## P-for-Ti substitution in amorphous Ru₅₀Ti₅₀, mean over sites
RPBE on r2SCAN geometries results
remark: not checked against measurements; a learned potential made the glass; only 1 site gave a value
substitutional formation energy referenced to bulk P and bulk Ti: -0.56 eV

## OH- and H-passivated Si(100)-2×1 (one of each per dimer, OH lining one side of the row and H the other), surface Si atom (bonded to O and 2 Si, and to O of the adsorbate; 1.4 Å below the adsorbate-free surface's top heavy atom) beside reacted Co(CO)3(NO) (turned into C3HCoNO4 (with H from the slab, on Si)), coverage 0.85 per nm²
r2SCAN+rVV10 results
remark: the surface is metastable, as it has a lower form; other products may be lower
bonded Si–O distance: 1.64 Å
smallest bonded Si–Si distance: 2.33 Å
upper end of the Si–Si bond-length range: 2.38 Å
bond length between surface Si and adsorbate O: 1.70 Å

## C1 Nb1 in Fm3̄m, V_C–F complex, F next to 6 Nb and 12 C
r2SCAN meta-GGA results
F LVM energy (lowest of 3 modes, fixed host): 26 meV
F vibrational energy ħω (middle of three modes, frozen host lattice): 26 meV
highest F vibrational frequency ħω in the rigid-lattice approximation: 26 meV

## H-terminated Ge(110) (one H per surface Ge atom), etch step (*Ge)(*GeH)2GeH + NH3(g) → (*GeH)2GeH(NH2) + *GeH (NH3 breaking the Ge-Ge back bond), 1.36 nm² cell
RPBE//r2SCAN+rVV10 results
remark: r2SCAN+rVV10 missed its lab check on barriers
barrier height ΔE‡ above the adsorbed pre-reaction complex: 1.48 eV
ΔE_TS vs. isolated reactants: 1.54 eV
back-reaction barrier: 0.41 eV
overall activation barrier ΔE‡ (largest uphill difference between any state and a subsequent one): 1.54 eV

## Rh interstitial in a-Al₂SiO₅, mean over cells' lowest sites
HSE06 on r2SCAN geometries results
remark: not checked against measurements; a learned potential made the glass
ε(3+/2+) − E_v: 0.80 eV
ε(2+/1+) − E_v: 2.07 eV
ε(1+/0) − E_v: 3.42 eV
ε(0/1−) − E_v: 3.89 eV

## zinc-blende Ge₀.₅Si₀.₅, gold incorporated on the silicon sublattice, ordered model, charge -1
r2SCAN + T-matrix results
remark: not checked against measurements; rough, as its electronic state depends on the k-points; the real, disordered material conducts heat much less well; sensitive to a small gap between the defect's levels
lowest frequency of resonant phonon scattering, identified from phase shifts, sharp or broad: 1.5 THz

## the second transition state in the aqueous oxidation of the Ge-Ge bond of Ge(OH)3-GeH3 (a cluster model of germanium) by H2O2 with NH3, 3 further explicit waters, etchant at 1 mol/L, its parts already together, multistep oxidation; at this point: Ge-O forms, Ge-Ge breaks, O-O breaks and 2 H transfers
ωB97M-V/SMD//B3LYP-D4 results
remark: probably too high, as this functional overestimates saddles with a long O-O bond
Wiberg bond order between the central Ge and the leaving Ge: 0.58
central Ge atomic charge (IAO): 1.44 e
IAO charge on the leaving Ge: 0.30 e

## amorphous Ga-Zn oxide (Ga:Zn = 1:5), O atom (neighbours Zn at 1.88 Å (which has 4 O), Zn at 1.89 Å (3 O), Zn at 1.95 Å (4 O), Zn at 2.09 Å (5 O); 2.82 Å from the defect) at interstitial H (charge -1; as H on metal; nearest metals Zn at 1.6 Å, Zn at 1.8 Å, Zn at 3.0 Å, Zn at 3.0 Å and Zn at 3.2 Å)
r2SCAN ΔSCF results
remark: not checked against measurements; a learned potential made the glass; usually not the lowest form at this charge; without the cell's charged background, about 0.2 eV higher per unit of positive charge
ΔE_B(O 1s) with respect to the pristine-film O average: -0.41 eV

## non-polar orthorhombic (Pbcn) HfO2 with S on 6.25% of the anion sites, stress-free, Hf32O60S4 cell
r2SCAN+rVV10 results
CN_eff(Hf): 5.6
average length of bonds to Hf: 2.092 Å
CN_eff(O): 2.9
average length of bonds to O: 2.088 Å
CN_eff(S): 3.8
average length of bonds to S: 2.544 Å

## Si dangling bond with mixed Ge/O/Si backbonding near the interface of a HfO₂/SiO₂ stack on Si₀.₅Ge₀.₅(001) pseudomorphic to Si, 0.4 Å into the Si0.5Ge0.5 from interface 4, the lower (001) face of Si0.5Ge0.5 against SiO2, total charge 0, reaction: Si-H + H2O → Si-OH + H2
HSE06 hybrid DFT results
remark: one path at one site in one model; the molecule starts bonded to another atom; not checked against measurements
forward barrier height: 2.39 eV

## association complex formed by SiH(OCH₃)₃ and AlH₃ in the gas phase before they exchange ligands to yield SiH₂(OCH₃)₂ and AlH₂(CH₃O), singlet
ωB97X-D3(BJ) results
Si–O distance (bond broken in the reaction): 1.70 Å
silicon-oxygen bond order from Mayer analysis for the bond that the reaction breaks: 0.90
Al–H distance (bond broken in the reaction): 1.60 Å
aluminum-hydrogen bond order from Mayer analysis for the bond that the reaction breaks: 0.94
silicon–hydrogen distance for the bond that the reaction forms: 3.17 Å
Si–H Mayer BO (bond made in the reaction): 0.00

## a-SiO₂, one HF molecule, at one cell's bottleneck, in a ring of 9 Si and 9 O atoms, centred 2.34 Å from the nearest atom of the undisturbed glass, closest contact H to O 1.68 Å
PBE0-D3(BJ) on r2SCAN+rVV10 geometries results
remark: not checked against measurements; a learned potential made the glass
permeation barrier (highest point on the lowest-barrier path through the glass, relative to the free gas): 0.12 eV
overall diffusion barrier along the optimal minimum-energy path (MEP) through the glass, referenced to the lowest-energy site: 0.51 eV

## wurtzite Al0.67Sc0.33N with Ca on 8.33% of the cation sites and Ti on 8.33% of the cation sites, stress-free, one quasi-random Al24Sc16Ti4Ca4N48 cell, single domain
DFT (PBEsol) results
remark: the same calculation in r2SCAN+rVV10 missed its lab check; functionals disagree widely
effective piezoelectric coefficient d33,f of a clamped film along c: 25.57 pm/V

## Mo in Im3̄m, ordered substitutional alloy with As occupying 1/16 of the Mo sites, neutral Mo15As cell of symmetry Pm-3m, in tension along [100], other stresses relaxed
r2SCAN meta-GGA results
length of the most stretched Mo–Mo bond at 0% tensile strain: 3.163 Å
length of the most stretched Mo–Mo bond at 1% tensile strain: 3.196 Å
length of the most stretched Mo–Mo bond at 2.5% tensile strain: 3.247 Å
length of the most stretched Mo–Mo bond at 5% tensile strain: 3.331 Å
length of the most stretched Mo–Mo bond at 7.5% tensile strain: 3.414 Å
length of the most stretched Mo–Mo bond at 10% tensile strain: 3.494 Å

## Al3 Ti1 in I4/mmm, antimony incorporated on the aluminum sublattice, the lowest of the inequivalent sites
r2SCAN meta-GGA results
net Bader charge of antimony: -1.73 e
Sb site moment, m(Sb): 0 μB
relaxation volume: 6.2 Å3
shortest antimony-aluminum distance: 2.80 Å
shortest antimony-titanium distance: 2.86 Å

## Ga1 N1, lead incorporated on the gallium sublattice, charge 0, spin 1/2, about C3v symmetry, nucleus: Ga with 4 N at 1.95 to 1.96 Å, 2.92 Å from the atom with the most spin
HSE06 hybrid DFT results
⁶⁹Ga quadrupolar coupling constant C_Q: 5.21 MHz
EFG asymmetry parameter η: 0.00
Voronoi spin population of the atom: 0.002 electrons
d-orbital spin population in the atom's PAW sphere: 0.001 electrons